Simulation summary

| Formula | System | Theory | Remark | Result |
|---|---|---|---|---|
| (0001) surface of β-Si3N4 with NH2 and NH coverages of 6.0 and 6.0 nm⁻² | surface N atom (bonded to 2 H and Si, and to Al of the adsorbate; level with the adsorbate-free surface's top heavy atom; one of 2 alike) beside the adsorbed product of the step N-AlMe(OiPr)* + NH3 → N-Al(NH2)(OiPr)* + CH4 (earlier: AlMe2(OiPr) monomer binds at N-H and loses Me as CH4), coverage = 0.67/nm2 | HSE06 ΔSCF on r2SCAN+rVV10 geometries | its lab check passed, but had no case like this; the product may have lower forms | core-level N 1s binding energy (from the vacuum level of the adsorbate-free surface, calibrated to one measured line) 402.68 eV; core-level N 1s binding-energy shift (relative to the substrate's own line) 2.24 eV |
| OH-terminated m-HfO2(-111) (terminal OH: 2.3 nm⁻², bridging OH: 2.3 nm⁻²) | N atom (in C4H11HfN2; bonded to 2 C and Hf, and to Hf of the surface; N-C 1.47 to 1.48 Å, N-Hf 2.16 Å, N-surface Hf 2.55 Å) of the adsorbed product of the step O-Hf(NMe2)3* → O-Hf(NMe2)(NMeCH2)* + HNMe2 (earlier: Hf(NMe2)4 binds at O-H and loses NMe2 as HNMe2), coverage = 0.76/nm2 | HSE06 ΔSCF on r2SCAN+rVV10 geometries | its lab check passed, but had no case like this; the product may have lower forms | core-level N 1s binding energy (from the vacuum level of the adsorbate-free surface, calibrated to one measured line) 403.43 eV |
| (101) surface of α-cristobalite SiO2 with a single-silanol density of 4.9 nm⁻² | N atom (in C2H6NSi; bonded to 2 C and Si; accepting an H bond from O) of the adsorbed product of the step O-SiH(NMe2)2* → O-SiH(NMeCH2)* + HNMe2 (earlier: SiH(NMe2)3 binds at O-H and loses NMe2 as HNMe2), coverage = 0.61/nm2 | r2SCAN ΔSCF on r2SCAN+rVV10 geometries | its lab check passed, but had no case like this; the product may have lower forms | core-level N 1s binding energy (from the vacuum level of the adsorbate-free surface, calibrated to one measured line) 404.43 eV |
| Si(100)-(2×1), with one H on each dimer atom | N atom (in C2H6N; bonded to 2 C, and to Si of the surface) of the adsorbed product of the step Si-H* + HfCp(NMe2)3 → Si-NMe2* + HfH(C5H5)(NMe2)2, coverage 0.85 per nm² | PBEsol ΔSCF on r2SCAN+rVV10 geometries | the product may have lower forms | core-level N 1s binding energy (from the vacuum level of the adsorbate-free surface, calibrated to one measured line) 402.97 eV |
| orthorhombic Hf0.5Zr0.5O2 between TiN(111) electrodes with 5.6 more O per nm² | N atom (bonded to 5 Ti at 1.98 to 2.29 Å; 1.9 Å from the defect's centre; 0.7 Å into the electrode from the electrode's outer plane that the polarization points towards) at interstitial H (2.6 Å into the electrode from the electrode's outer plane that the polarization points towards) in a stack | r2SCAN ΔSCF | atoms' shifts narrowly missed their lab check; one small model of the interface; the oxide has a head-to-head domain wall | core-level N 1s binding energy (from the Fermi level, calibrated to one measured line) 397.18 eV; core-level N 1s binding-energy shift (relative to the mean line inside the electrode without the defect) 0.20 eV |
| (2×2)-O_fcc/Ir(111) at θ_O = 0.25 | N atom (bonded to 2 C and Si) of intact adsorbed SiMe3(NMe2), coverage = 0.98/nm2 | r2SCAN ΔSCF on r2SCAN+rVV10 geometries | its lab check passed, but had no case like this; at best metastable, as a reacted form is lower | core-level N 1s binding energy (from the Fermi level, calibrated to one measured line) 398.09 eV |
| Ru(0001) surface with a 1/4 ML p(2×2) oxygen adlayer in hcp hollow sites | N atom (bonded to 2 C and Hf, and to Ru of the surface) of intact adsorbed HfCp(NMe2)3, coverage = 0.99/nm2 | PBEsol ΔSCF on r2SCAN+rVV10 geometries | its lab check passed, but had no case like this | core-level N 1s binding energy (from the Fermi level, calibrated to one measured line) 398.22 eV |
| OH-terminated 4H-SiC(0001) (one OH per surface Si atom) | N atom (in C8H25HfN4; bonded to 2 C and Hf; accepting an H bond from O; one of 2 alike) of reacted Hf(NMe2)4 (turned into C8H25HfN4 (with H from the slab, on O)), coverage = 1.02/nm2 | PBEsol ΔSCF on r2SCAN+rVV10 geometries | its lab check passed, but had no case like this; an idealized termination; other products may be lower | core-level N 1s binding energy (from the vacuum level of the adsorbate-free surface, calibrated to one measured line) 402.94 eV |
| clean (110)-oriented RuAl surface | N atom (in C4H12N2Si; bonded to 2 C and Si, and to Al of the surface) of reacted SiH2(NMe2)2 (split into C4H12N2Si (on Al and Ru) and 2 × H (on Ru)), coverage = 1.00/nm2 | r2SCAN ΔSCF on r2SCAN+rVV10 geometries | its lab check passed, but had no case like this; other products may be lower | core-level N 1s binding energy (from the Fermi level, calibrated to one measured line) 398.63 eV |
| uncovered (110) face of tungsten | N atom (in C8H22MoN4; bonded to 2 C and Mo, and to W of the surface; N-C 1.44 to 1.46 Å, N-Mo 2.29 Å, N-surface W 2.14 Å; one of 2 alike) of reacted Mo(NMe2)4 (split into C8H22MoN4 (on W) and 2 × H (on W)), coverage = 0.88/nm2 | RPBE ΔSCF on r2SCAN+rVV10 geometries | its lab check passed, but had no case like this; other products may be lower | core-level N 1s binding energy (from the Fermi level, calibrated to one measured line) 398.02 eV |
| amorphous Al2O3 with 7.2 F per nm² | N atom (bonded to 2 H and N) of intact adsorbed N2H4, coverage 0.90 per nm² | PBEsol ΔSCF on r2SCAN+rVV10 geometries | its lab check passed, but had no case like this; one small patch, and a learned potential made the glass; the surface is metastable, as it has a lower form | core-level N 1s binding energy (from the vacuum level of the adsorbate-free surface, calibrated to one measured line) 407.15 eV |
| pseudomorphic Al0.5Ga0.5N on GaN(0001) | mean line of the regular N atoms inside the Al0.5Ga0.5N in a stack | HSE06 ΔSCF | one small model of the interface; the alloy is an ordered stand-in; includes this model's interface dipole | core-level N 1s binding energy (from the valence band maximum of GaN, calibrated to one measured line) 395.14 eV |
| surface-hydroxylated m-ZrO2(-111) (4.5 OH_br/nm²) | N atom (in C2H7NOZr; bonded to 2 C and Zr, and to Zr of the surface) of the adsorbed product of the step (O)2Zr(NMe2)2* + H2O → (O)2Zr(NMe2)(OH)* + HNMe2 (earlier: Zr(NMe2)4 binds at O-H and loses NMe2 as HNMe2, then the grafted group loses NMe2 as HNMe2 to another O-H), coverage = 0.75/nm2 | PBEsol ΔSCF on r2SCAN+rVV10 geometries | its lab check passed, but had no case like this; the product may have lower forms | core-level N 1s binding energy (from the vacuum level of the adsorbate-free surface, calibrated to one measured line) 402.38 eV |
| SiO2 (nitrided) on SiC (4H polytype, (11-20) plane) | N atom (bonded to 3 Si at 1.76 to 1.78 Å; 1.8 Å from the defect's centre; 0.9 Å into the 4H-SiC from the interface) at a Si dangling bond (backed by two C and one N) (charge 0; spin moment 1 μB; 0.7 Å into the 4H-SiC from the interface) in a stack | r2SCAN ΔSCF on HSE06 geometries | atoms' shifts narrowly missed their lab check; one small model of the interface; the mean of any spin-split line | core-level N 1s binding energy (from the valence band maximum of 4H-SiC, calibrated to one measured line) 396.32 eV |
| uncovered (111) face of copper | N atom (bonded to N and C, and to Cu of the surface) of intact adsorbed benzotriazole, coverage = 1.14/nm2 | r2SCAN ΔSCF on r2SCAN+rVV10 geometries | its lab check passed, but had no case like this | core-level N 1s binding energy (from the Fermi level, calibrated to one measured line) 399.43 eV |
| hydroxylated MgO(111) (13.1 bridging OH/nm²) | N atom (in C6H18HfN3; bonded to 2 C and Hf; accepting an H bond from O; one of 3 alike) of the adsorbed product of the step O-H* + Hf(NMe2)4 → O-Hf(NMe2)3* + HNMe2, coverage = 1.09/nm2 | r2SCAN ΔSCF on r2SCAN+rVV10 geometries | its lab check passed, but had no case like this; the product may have lower forms | core-level N 1s binding energy (from the vacuum level of the adsorbate-free surface, calibrated to one measured line) 400.30 eV |
| a-InGaZnO4 with OH coverage of 6.9 nm⁻² | N atom (bonded to 2 C and Si, and to Zn of the surface) of intact adsorbed SiMe2(NMe2)2, coverage = 0.86/nm2 | r2SCAN ΔSCF on r2SCAN+rVV10 geometries | its lab check passed, but had no case like this; one small patch, and a learned potential made the glass; the surface is metastable, as it has a lower form; a bond of the surface opens | core-level N 1s binding energy (from the vacuum level of the adsorbate-free surface, calibrated to one measured line) 404.03 eV |
| bare cubic TaN(100), distorted | surface N atom (bonded to 4 Ta, and to C of the adsorbate; 0.3 Å above the adsorbate-free surface's top heavy atom) beside intact adsorbed HCOOH, coverage 0.65 per nm² | RPBE ΔSCF on r2SCAN+rVV10 geometries | its lab check passed, but had no case like this; the thin slab distorts; the surface is metastable, as it has a lower form; the slab is probably too thin, so it may be 0.4 eV off; at best metastable, as a reacted form is lower | core-level N 1s binding energy (from the Fermi level, calibrated to one measured line) 398.36 eV; core-level N 1s binding-energy shift (relative to the substrate's own line) -0.09 eV |
| clean (100)-oriented TiN surface | surface N atom (bonded to 5 Ti, and to Mo of the adsorbate; 0.1 Å below the adsorbate-free surface's top heavy atom) beside intact adsorbed MoO2Cl2, coverage = 0.86/nm2 | PBEsol ΔSCF on r2SCAN+rVV10 geometries | its lab check passed, but had no case like this | core-level N 1s binding energy (from the Fermi level, calibrated to one measured line) 398.09 eV; core-level N 1s binding-energy shift (relative to the substrate's own line) 0.66 eV |
| gaseous 1,1-dimethylhydrazine (Me2NNH2) | N atom (bonded to 2 H and N), free molecule | PBEsol ΔSCF on r2SCAN+rVV10 geometries | - | core-level N 1s binding energy (from the vacuum level, calibrated to one measured line) 405.56 eV; core-level N 1s binding-energy shift (relative to N bonded to 3 H in gaseous NH3) 0.04 eV |
| a-HfO2-coated a-InGa3Zn2O8 | added N atom (bonded to 2 Ga at 1.86 to 1.88 Å, 1 Zn at 2.09 Å and 1 In at 2.16 Å; 6.2 Å into the amorphous InGa3Zn2O8 from the interface) at an O vacancy with added N (charge -1; 6.2 Å into the amorphous InGa3Zn2O8 from the interface) in a stack | PBEsol ΔSCF on HSE06 geometries | atoms' shifts narrowly missed their lab check; one small model of the interface; includes a wider rearrangement of the stack | core-level N 1s binding energy (from the valence band maximum of amorphous InGa3Zn2O8, calibrated to one measured line) 395.52 eV |
| uncovered (111) face of rhodium | N atom (bonded to H and 2 C, and to Rh of the surface) of intact adsorbed HNMe2, coverage = 1.01/nm2 | PBEsol ΔSCF on r2SCAN+rVV10 geometries | its lab check passed, but had no case like this | core-level N 1s binding energy (from the Fermi level, calibrated to one measured line) 399.92 eV |
| a-Al2O3-coated a-Si3N4 | mean line of the regular N atoms inside the amorphous Si3N4 in a stack | HSE06 ΔSCF | one small model of the interface | core-level N 1s binding energy (from the valence band maximum of amorphous Si3N4, calibrated to one measured line) 395.98 eV |
| a-HfO2-coated a-In2O3 | added N atom (bonded to 2 O at 1.40 Å and 1 Hf at 2.05 Å; 0.8 Å into the amorphous In2O3 from the interface) at an O vacancy with added NH (charge +4; 1.3 Å into the amorphous In2O3 from the interface) in a stack | HSE06 ΔSCF | atoms' shifts narrowly missed their lab check; one small model of the interface; includes a wider rearrangement of the stack; atoms move off their sites; the passivant doesn't stay bonded at the defect | core-level N 1s binding energy (from the valence band maximum of amorphous In2O3, calibrated to one measured line) 398.34 eV |
| clean (10-10)-oriented AlN surface | surface N atom (bonded to H and 3 Al; level with the adsorbate-free surface's top heavy atom) beside reacted HBr (split into Br (on Al) and H (on N)), coverage = 1.08/nm2 | HSE06 ΔSCF on r2SCAN+rVV10 geometries | its lab check passed, but had no case like this; other products may be lower | core-level N 1s binding energy (from the vacuum level of the adsorbate-free surface, calibrated to one measured line) 402.23 eV; core-level N 1s binding-energy shift (relative to the substrate's own line) 1.10 eV |
| (110) surface of molybdenum with a 2×1 superstructure of oxygen in threefold hollows at half-monolayer coverage | N atom (bonded to H, C and N; donating an H bond to O) of intact adsorbed 1,2,4-triazole, coverage = 0.89/nm2 | r2SCAN ΔSCF on r2SCAN+rVV10 geometries | its lab check passed, but had no case like this | core-level N 1s binding energy (from the Fermi level, calibrated to one measured line) 401.17 eV |
| gaseous (tert-butylimido)tris(ethylmethylamido)tantalum (Ta(NtBu)(NEtMe)3) | N atom (bonded to 2 C and Ta; one of 3 alike), free molecule | RPBE ΔSCF on r2SCAN+rVV10 geometries | its lab check passed, but lacked some of these elements | core-level N 1s binding energy (from the vacuum level, calibrated to one measured line) 402.90 eV; core-level N 1s binding-energy shift (relative to N bonded to 3 H in gaseous NH3) -2.62 eV |
| gaseous bis(bis(trimethylsilyl)amido)germanium (Ge(hmds)2) | N atom (bonded to 2 Si and Ge; one of 2 alike), free molecule | PBEsol ΔSCF on r2SCAN+rVV10 geometries | - | core-level N 1s binding energy (from the vacuum level, calibrated to one measured line) 402.36 eV; core-level N 1s binding-energy shift (relative to N bonded to 3 H in gaseous NH3) -3.16 eV |
| TaN(001)/a-HfO2/TaN(001) stack with 4.8 extra O atoms per nm² | N atom (bonded to 6 Ta at 2.17 to 2.30 Å; 3.1 Å from the defect's centre; 2.2 Å into the electrode from the electrode's outer plane) at an N vacancy (4.4 Å into the electrode from the electrode's outer plane) in a stack | r2SCAN ΔSCF | atoms' shifts narrowly missed their lab check; one small model of the interface; the stack has a lower, rebuilt form | core-level N 1s binding energy (from the Fermi level, calibrated to one measured line) 398.08 eV; core-level N 1s binding-energy shift (relative to the mean line inside the electrode without the defect) 0.06 eV |
| bare (10-10) facet of hexagonal wurtzite ZnO | N atom (in C9H24HfN3; bonded to 2 C and Hf) of the adsorbed product of the step Hf(NEtMe)4 → Hf(NEtMe)3* + NEtMe*, coverage = 0.75/nm2 | PBEsol ΔSCF on r2SCAN+rVV10 geometries | its lab check passed, but had no case like this; the product may have lower forms | core-level N 1s binding energy (from the vacuum level of the adsorbate-free surface, calibrated to one measured line) 402.98 eV |
| adsorbate-free Ge(100) with buckled Ge-Ge dimers in a p(2×2) arrangement | N atom (in C2H6N; bonded to 2 C, and to Ge of the surface) of the adsorbed product of the step SiMe3(NMe2) → SiMe3* + NMe2*, coverage = 0.78/nm2 | r2SCAN ΔSCF on r2SCAN+rVV10 geometries | its lab check passed, but had no case like this; the product may have lower forms | core-level N 1s binding energy (from the vacuum level of the adsorbate-free surface, calibrated to one measured line) 402.49 eV |